crystal & symmetry & case & functional & outward displacement from the bulk site (normal to the vicinal surface) [Å] & mean change in its bond lengths from the bulk [%] & centre of its occupied d states (relative to the Fermi level) [eV] \\
\hline
RuAl & Pm-3m & step along [1-10] on the (110) surface, unreconstructed, one layer high, from the vicinal (4 4 -1) surface with terraces 11.9 Å wide, lowest-energy edge termination in PBEsol at midway chemical potentials, whose least coordinated atom is Al with 7 neighbours, with 0.5 more Al atoms per period than the crystal and its terraces would have, for the Ru atom with 11 neighbours within 3.09 Å & GGA-PBEsol & 0.05 & 0.3 & -1.92 \\